Compound, Symmetry, Case, Theory, Remark, Result
"layered hexagonal GaN alloyed with Mg and Sn (12.5% and 12.5% of the cation sublattice, respectively), flat layers imposed", -, "zero stress, one Ga36Mg6Sn6N48 special quasirandom structure (SQS)", HSE06 on r2SCAN+rVV10 geometries, this method missed its lab check, calculated band gap E_g (counting any defect levels) 1.91 eV
gas-phase dissociation Ti(NH2)2(NMe2)⁺ → Ti(NH2)2 + NMe2⁺ (rearranged), -, -, ωB97M-V//ωB97X-D3(BJ), not checked against measurements, energy of dissociation at 0 K 3.13 eV
gas-phase reaction Ag(C5Me5) → Ag + C5Me5, -, -, ωB97M-V//PBE0-D3(BJ), not checked against measurements, Gibbs free energy of reaction at 500 K and 1 bar 47 kJ/mol; Gibbs free energy of reaction at 700 K and 1 bar 22 kJ/mol
excess chlorine atom in a-W2C, -, "mean across simulation boxes, uncorrected for zero-point motion", PBEsol on rescaled r2SCAN geometries, "not checked against measurements; the glass itself settled at a saddle, which makes this unsure; a most stable site has a host atom moved to another place, and a lower one may have been missed; a site's energy may be too low, if the glass itself settled; for H in metallic glasses such barriers are mostly above the measured ones; a learned potential made the glass", diffusion barrier 3.57 eV
monoclinic zirconia, -, "fluorine–gallium defect pair (F_O–Ga_Zr), charge -1, spin 1/2, on the O site with 3 Zr at a mean 2.09 Å, about C1 symmetry, nucleus: O with 3 Zr at 2.10 to 2.20 Å and 1 Ga at 2.27 Å, 2.27 Å from the atom with the most spin", DD-PBE0 on HSE06 geometries, "this charge is never the stable one; the sign means little, as η is near 1", oxygen-17 quadrupole coupling constant (QCC) 0.63 MHz
"In-Ga-Zn oxide (amorphous, 2:1:3 metal atomic ratio)", -, "O atom (bonded to 2 In, 1 Ga and 1 Zn; 2.73 Å from the defect) at an O vacancy holding one H (charge +1; as H on metal; the missing O was bonded to 2 In and 2 Zn; nearest metals Zn at 2.0 Å, In at 2.1 Å, In at 2.4 Å, Zn at 2.5 Å and Zn at 3.5 Å)", r2SCAN, "not checked against measurements; a learned potential made the glass; without the cell's charged background, about 0.2 eV higher per unit of positive charge; with the core hole its sign may differ", "initial-state O 1s core-level shift (CLS) from the mean O binding energy in the defect-free film 0.35 eV; O 1s binding energy shift without final-state effects, relative to the same atom in the absence of the defect 0.36 eV"
α-alumina, "R-3c, no. 167", "iron interstitial defect, charge state +3, 1 unpaired electron, free-carrier scattering neglected, defect concentration 1 × 10²⁰ cm⁻³, T = 300 K, RTA", PBEsol (partly with r2SCAN force constants) + T-matrix and Boltzmann transport, the same calculation in r2SCAN missed its lab check on dopants that give free carriers; the defect's scattering is probably a little low; leaves out scattering by the defect's spin or reorientation; sensitive to a small gap between the defect's levels, phonon frequency f_50 at 50% of the accumulated κ_ph 3.8 THz; phonon mean free path at 50% cumulative thermal conductivity 62 nm
the reaction C2H6* → 2 CH3* on Al/Ru-terminated RuAl(110), -, -, rev-vdW-DF2, not checked against measurements, reaction energy with each species adsorbed separately 0.17 eV